First-principles data

compound & symmetry & system & theory & remark & result \\
\hline
(110) calcium carbide-I surface & I4/mmm & film 10.8 angstroms in thickness & r2SCAN meta-GGA & - & ⟨d_NN⟩ 1.696 Å; slab thickness d between the centres of the outermost atoms 8.284 Å; separation of the closest pair of atoms 1.254 Å \\
YCd4SbS2O2 & P4/mmm & - & MACE-MPA-0 (machine-learned potential) & - & ΔE_f -0.8 eV atom⁻¹ \\
(11-20) ordered Ga0.5Al0.5Sb0.25As0.75 surface & R3m & film 6.2 angstroms in thickness & GGA-PBE & - & ionization potential (IP) 5.1 eV \\
GeTe & - & neutral Te vacancy in a sheet, 36-atom cell & BLYP & - & EA 3.5 eV \\
W3Nb2 & C2/m & - & GGA-PBEsol & - & D(E) averaged from about 0.2 eV below to about 0.2 eV above E_F 0.494 states/eV per atom \\
(001) B19 PtMo surface & - & film 9.8 angstroms in thickness & PET-OMat-S (machine-learned potential) & - & surface energy per unit area 2.0 J m-2 \\
ordered Sn0.2Ge0.8S0.2Te0.8 & Cm & - & HSE06@PBE & - & calculated bandgap energy 0.6 eV \\
SnCuO2 & P4mm & - & GGA-PBEsol & doubtful: it includes the strain energy of another functional's geometry & ΔE_f -0.8 eV atom⁻¹ \\
(110) ordered PbTe0.25S0.25Se0.5 surface & P4mm & film 6.1 angstroms in thickness & r2SCAN meta-GGA & - & ionization potential (IP) 4.4 eV \\
WC-type niobium nitride & P-6m2 & C on the N site, 5.56% C doping, -0.5% biaxial strain in the (0001) plane & GGA-PBE & - & D(E) averaged from about 0.4 eV below to about 0.4 eV above E_F 0.184 states/eV per atom \\
CdAlGaSe4 & I-4 & - & r2SCAN meta-GGA & - & ΔE_f -0.9 eV atom⁻¹ \\
SnNbBa2O6 & P4/mmm & - & GGA-PBE & doubtful & D(E) averaged from about 0.4 eV below to about 0.4 eV above E_F 0.154 states/eV per atom \\
CdSr2Ba3O6 & Pmmm & - & HSE06@PBE & - & calculated bandgap energy 2.2 eV \\
NbHfC2 & P3m1 & - & r2SCAN meta-GGA & - & D(E) averaged from about 0.4 eV below to about 0.4 eV above E_F 0.433 states/eV per atom \\
TiLaGe2 & Cmcm & - & SevenNet-l3i5 (machine-learned potential) & - & ΔE_f -0.7 eV atom⁻¹ \\
SnPbO2 & P4/nmm & atomically thin sheet, 5L & revPBE+D3(BJ) & - & calculated lowest direct band-gap energy E_dir 1.628 eV \\
Cs2PtC2 & P-3m1 & (11-20) surface, 5.8 Å film & GGA-PBE & - & surface energy per unit area 0.1 J m-2 \\
Ni8GeSi3 & Pm & - & GGA-PBEsol & - & D(E) averaged from about 0.4 eV below to about 0.4 eV above E_F 0.435 states/eV per atom \\
CaMgSi (calcium magnesium silicide) & Pnma & (001) slab, film 4.1 angstroms in thickness & GGA-PBE & - & EA 2.1 eV \\
HfNbO4 & P21/c & - & DFT-LDA & doubtful & D(E) averaged from about 0.4 eV below to about 0.4 eV above E_F 0.523 states/eV per atom \\
VTa2C3 & Immm & - & GGA-PBEsol & - & lattice parameter a 3.079 Å; unit-cell parameter b 4.362 Å; c lattice constant 9.213 Å; D_calc 12.05 g/cc; ⟨d_NN⟩ 2.154 Å; separation of the closest pair of atoms 2.142 Å \\
(001) Cr2WSi6 surface & C222 & film 12.8 angstroms in thickness & PET-OMat-S (machine-learned potential) & - & surface energy per unit area 1.6 J m-2 \\
Pt3Fe3TaSc & P-4m2 & neutral vacancy on the Fe sublattice (next to 4 Fe, 4 Pt and 4 Ta), 32-atom supercell at -1% (001) epitaxial strain & GGA-PBE & - & D(E) averaged from about 0.4 eV below to about 0.4 eV above E_F 0.668 states/eV per atom; spin polarization near the Fermi level -73.56 %; net spin magnetization integrated over the cell 20.51 μ_B; max. atomic spin moment m_s 2.311 μ_B \\
(110) NiW surface & P4/mmm & film 3.7 angstroms in thickness & r2SCAN meta-GGA & - & ⟨d_NN⟩ 2.445 Å; slab thickness d between the centres of the outermost atoms 1.661 Å; separation of the closest pair of atoms 2.432 Å \\